At the r2SCAN+rVV10 level, Hf0.5Zr0.5O2:Ba (Pca2₁, 3.12% cation-site substitution, 1.56% of O sites vacant for charge balance) ((001) film at +2% biaxial strain, one quasi-random Zr16Hf15BaO63 cell, single domain, axis 1 the long one and 3 along the polarization as counted from fluorite) (remark: not checked against measurements) shows a piezoelectric constant e33 of -2.14 C/m², a piezoelectric constant e31 of -3.09 C/m², a piezoelectric constant e32 of -2.19 C/m², a piezoelectric constant e15 of -0.60 C/m² and a piezoelectric constant e24 of 0.40 C/m².

At the rev-vdW-DF2//r2SCAN+rVV10 level, the ligand transfer O* + PCl3 → O-PCl2* + Cl*, which hands Cl to a top Si atom (originally bonded to 4 O) on a-SiO2 with 1.4 free OH/nm² (1.45 nm² cell) (remark: not checked against measurements; one patch of a glass that a learned potential made; the site is in a strained three-membered ring; the surface is metastable, as it has a lower form) shows an activation barrier (from the adsorbed state) of 1.38 eV, a transition-state energy (relative to the separated reactants) of 0.95 eV, a reverse barrier of 2.22 eV and an overall barrier (largest rise from any state to a later one) of 1.38 eV.

According to ωB97M-V//PBE0-D3(BJ), the gas-phase reaction B(OMe)3 + HF → BF(OMe)2 + MeOH (remark: not checked against measurements) has a reaction enthalpy at 298 K of -11.7 kJ/mol, a Gibbs energy of reaction at 298 K and 1 bar of -23 kJ/mol, a Gibbs energy of reaction at 500 K and 1 bar of -31 kJ/mol and a Gibbs energy of reaction at 700 K and 1 bar of -39 kJ/mol.

At the ωB97M-V//ωB97X-D3(BJ) level, the gas-phase dissociation GeMe(vinyl)⁻ → Ge(vinyl)⁻ + CH3 (remark: not checked against measurements) shows a dissociation energy at 0 K of 2.50 eV.

According to transition-state theory on optB88-vdW//r2SCAN+rVV10, the reaction Si-H* + Si3H8 → Si-SiH2(SiH3)* + SiH4 on Si(100) (2×1) reconstructed surface with every dimer atom capped by one H (1.18 nm² cell, gas at 10 Pa) (remark: r2SCAN+rVV10 missed its lab check on sticking probabilities; with estimated vibrations) has a log10 of the net rate per site in s⁻¹, ignoring competing reactions (150 °C) of -21.7, a log10 of the net rate per site in s⁻¹, ignoring competing reactions (250 °C) of -17.7, a log10 of the net rate per site in s⁻¹, ignoring competing reactions (350 °C) of -15.0 and a log10 of the net rate per site in s⁻¹, ignoring competing reactions (450 °C) of -13.0.

According to DFT (r2SCAN), PtCu3 in Pm-3m (r2SCAN structure) has a product ρλ of resistivity and mean free path (constant mean free path) of 8.81 ×10⁻¹⁶ Ω m².

At the ωB97M-V//r2SCAN+rVV10 level, Sn(NMe2)4 adsorbed on bare MgO(100) (coverage 0.71 per nm², intact) (remark: not checked against measurements) shows an adsorption energy (negative if bound) of -1.84 eV.

At the HSE06 ΔSCF on r2SCAN+rVV10 geometries level, a C atom (in C6H15O3Si; bonded to 3 H and C; one of 3 alike) of the adsorbed product of the step O-H* + Si(OEt)4 → O-Si(OEt)3* + EtOH on amorphous InGaZnO4 surface at a coverage of 6.9 OH per nm² (coverage 0.86 per nm²) (remark: its lab check passed, but had no case like this; one small patch, and a learned potential made the glass; the surface is metastable, as it has a lower form; the product may have lower forms) shows a core-level C 1s binding energy (from the vacuum level of the adsorbate-free surface, calibrated to one measured line) of 289.77 eV.

According to RPBE//rev-vdW-DF2, adsorbed CH2CH2I on Ru(0001) with preadsorbed CH3 at 5.9 per nm² (1.02 nm² cell) (remark: the same calculation in rev-vdW-DF2 missed its lab check on clean surfaces; an adsorbed state may be short-lived) has a formation energy (against CH4(g), HI(g) and H2(g)) of 2.80 eV.

At the rev-vdW-DF2 level, the reaction HI* → H* + I* on W(110) (remark: this method missed its lab check; the saddle is mainly another motion than the bond's breaking) shows an activation barrier from the adsorbed reactant of 0.02 eV and an energy of the transition state relative to the gas-phase reactant of -0.83 eV.

According to LAK, tetragonal ZrGeSb in P4/nmm, tetragonal (r2SCAN structure) has a ballistic conductance per area (across the (001) plane) of 0.208 ×10¹⁵ S/m², a ballistic conductance per area (across the (100) plane) of 0.515 ×10¹⁵ S/m², a ballistic conductance per area (across the (110) plane) of 0.439 ×10¹⁵ S/m², a ballistic conductance per area (across the (101) plane) of 0.476 ×10¹⁵ S/m² and a ballistic conductance per area (across the (111) plane) of 0.430 ×10¹⁵ S/m².

According to optB88-vdW//rev-vdW-DF2, CH2CHCHCO on Ir(211) (remark: the same calculation in rev-vdW-DF2 missed its lab check) has an adsorption energy (negative if bound) of -3.43 eV and a formation energy (against CH4(g), H2O(g) and H2(g)) of 2.87 eV.